First-principles data

tetragonal ZnPt3Ba2Si4 (P-4m2) by DFT-HSE06 → D(E) averaged from about 0.4 eV below to about 0.4 eV above EF 0.375 states/eV per atom
SrAuAs (P-6m2), Cu substituting for Au (site 2 of 2), 1 in 12 by DFT-HSE06 → D(E) averaged from about 0.4 eV below to about 0.4 eV above EF 0.077 states/eV per atom
monoclinic VTa2TiSi8 (C2), neutral H in an interstitial position, 36-atom cell by rev-vdW-DF2 → D(E) averaged from about 0.4 eV below to about 0.4 eV above EF 0.434 states/eV per atom
monoclinic Au3YCa2 (C2/m), substitutional La on the Y site, 1 in 4 by r²SCAN+SOC → D(E) averaged from about 0.4 eV below to about 0.4 eV above EF 0.549 states/eV per atom
L12 Cu3Pd, substitutional Nb on the Cu site, 1 in 24 by HSE12s → D(E) averaged from about 0.4 eV below to about 0.4 eV above EF 0.207 states/eV per atom
Fe8Co (I4/mmm) by DFT-r2SCAN → D(E) averaged from about 0.4 eV below to about 0.4 eV above EF 0.620 states/eV per atom, spin polarization P close to the Fermi level -41.97 %, largest on-site spin moment 2.674 μ_B
tetragonal Ni3Hf4P8 (P-4m2) by r²SCAN+SOC → D(E) averaged from about 0.4 eV below to about 0.4 eV above EF 0.388 states/eV per atom
hexagonal SnAg2 (P-62m), substitutional Pb on the Ag site (13-fold site), 1 in 18 by DFT-r2SCAN → D(E) averaged from about 0.4 eV below to about 0.4 eV above EF 0.309 states/eV per atom